DFT results

r²SCAN gives ullmannite-type IrBiS a volume of 19.7 Å³/atom. r²SCAN gives the magnesium titanium nitride MgTi2N3 in P-3m1, trigonal a shear modulus of 179 GPa and a Young's modulus of 430 GPa. r2SCAN+rVV10, for the best-conducting or the mean polarisation gives Cu11CoIn4S16 in P-4m2 (wavelength: 555, thickness: 200) (remark: above a zero of ε1 at 1.77 eV that is too damped to count) an energy of the lowest plasmon for the best-conducting or the mean polarisation of 17.87 eV. r²SCAN gives the lithium platinum germanide Li3PtGe2 in I41/amd, tetragonal a volume of 14.1 Å³/atom. r2SCAN+rVV10 predicts that ordered Mg0.25Zn0.75S in P-43m, cubic (temperature: 300) has a lattice thermal conductivity in its best direction at 300 K by the Boltzmann equation in r2SCAN of 20.84 W/(m K), a mean lattice thermal conductivity with one isotope of each element at 300 K by the Boltzmann equation in r2SCAN of 21.81 W/(m K), a share of the heat-carrying phonons' scattering that is by four-phonon collisions at 300 K by the Boltzmann equation in r2SCAN of 13.9 %, a free path beyond which half of the heat is carried at 300 K by the Boltzmann equation in r2SCAN of 284.2 nm, a lattice thermal conductivity along a at 300 K by the Boltzmann equation in r2SCAN of 20.84 W/(m K) and a lattice thermal conductivity along b at 300 K by the Boltzmann equation in r2SCAN of 20.84 W/(m K). r²SCAN predicts that the copper gallium titanium oxide CuGaTi2O6 in C2/m, monoclinic has an electronic permittivity of 4.97, a lowest optical vibration at Γ of 86 cm⁻¹, a highest vibration at Γ, with the longitudinal shift of 772 cm⁻¹, a lowest polar vibration of 111 cm⁻¹ and a static birefringence of 3.90. r2SCAN with independent particles and HSE06's gap, at 589 nm predicts that the lanthanum technetium oxide LaTcO5 in I41/amd, tetragonal has a birefringence at 589 nm, if that lies below the direct gap of 0.159 and a refractive index at 589 nm, if that lies below the direct gap of 2.20. r2SCAN, with PBEsol+U's ε∞ predicts that the gallium niobium oxide Ga4NbO8 in C2/m, monoclinic has a highest vibration at Γ, with the longitudinal shift of 804 cm⁻¹ and a largest principal refractive index of 2.22. Boltzmann transport at a constant relaxation time (r2SCAN's bands fitted to HSE06's, with spin-orbit coupling) gives Li2LaScCd2Sb4 in P-3m1 (temperature: 300, bands: hse06, doping: 20) a Seebeck coefficient with 10²⁰ holes per cm³ at 300 K from the bands alone of 61 μV/K, a conductivity mass with 10²⁰ holes per cm³ at 300 K of 0.42 mₑ, a complexity factor with 10²⁰ holes per cm³ at 300 K of 1.1, a peak power factor with holes at 300 K for 10 fs of 1.7 μW/(cm K²), a peak power factor with holes at 300 K for 10 fs along the best axis of 2.9 μW/(cm K²) and a ratio of the best axis's peak power factor with holes at 300 K to the worst axis's at that doping of 1.3. r²SCAN gives ordered Sc0.5Al0.5N in Pna21, orthorhombic an electronic permittivity by r2SCAN of 5.36. r2SCAN+rVV10, harmonic gives ordered Hf2BeGe0.5Si0.5Te in Pmm2, orthorhombic a lowest phonon among the waves that double the cell (negative if imaginary) by r2SCAN of 12 cm⁻¹, a highest phonon at Γ without the LO shift by r2SCAN of 621 cm⁻¹, a lowest optical phonon at Γ (negative if imaginary) by r2SCAN of 41 cm⁻¹, a mean phonon frequency by r2SCAN of 235 cm⁻¹, a zero-point energy by r2SCAN of 43.7 meV per atom and a ratio of the lowest phonon gap's upper edge to its lower (1 if there is no gap) by r2SCAN of 1.29. r²SCAN gives the (11-20) surface of nickel beryllium silicide Ni2Be3Si in P3m1, trigonal (nonmagnetic calculation) a surface energy of 1.75 J/m2. strained cells' stresses (r2SCAN+rVV10) predicts that Bi4Au2CuThLaBa in Cc, monoclinic (temperature: 300, bands: hse06, carriers: holes, doping: 19) has a longitudinal modulus, as AMSET was given it of 118 GPa. r²SCAN gives the titanium vanadium iron silicide Ti4V4Fe15Si9 in R3m, rhombohedral a bulk modulus of 258 GPa. Measurements on the (10-14) surface of CaCO3 (R-3c) find a surface energy of 0.23 J/m² (calcite, single crystal, (10-14) face, cleavage). r²SCAN predicts that the calcite calcium carbonate (10-14) surface in R-3c, rhombohedral has a surface energy of 0.53 J/m2. r2SCAN, with independent particles gives the tungsten rhenium ruthenium boride WRe3Ru2B9 in P63mc, hexagonal a film's extinction coefficient k at 248 nm of 2.21 and a film's refractive index n at 248 nm of 2.91. r2SCAN+rVV10 predicts that the silver cadmium indium sulfide AgCd2InS4 in I-4, tetragonal has a density of 4.85 g/cm³, an energy above competing phases of 8 meV/atom and a cohesive energy of 3.26 eV/atom. r²SCAN predicts that intermetallic V2Zn in Fmmm, orthorhombic has an energy of formation of -0.07 eV/atom. Slack's formula on r2SCAN's elastic constants gives WB6O12 in R-3 a lattice thermal conductivity at 300 K by Slack's formula of 1.8 W/(m K). r2SCAN+U predicts that the (110) surface of SrSeF in C2/m (remark: perhaps lowered by a distortion) has a surface energy of 0.36 J/m2. r²SCAN gives the strontium ruthenium oxide SrRu2O6 in P-31m, trigonal a bulk modulus of 104 GPa. OFR2 predicts that FeCo2Be in Fm-3m has a volume of 9.9 Å³/atom. r2SCANh, of the electrons alone, at long wavelengths gives garnet Sm3Li3Te2O12 a birefringence of 0.000 and a refractive index of 1.860. As measured, WO2 (P21/c) has a density of 10.8 g/cm³ and a cohesive energy of 6.63 eV per atom (atomization enthalpy at 298 K, from measured heats, thermochemical cycle). r²SCAN gives rutile tungsten dioxide a density of 10.86 g/cm³, an energy above competing phases of 87 meV/atom, a cohesive energy of 6.55 eV/atom and a states at Fermi level of 0.26 per eV per atom.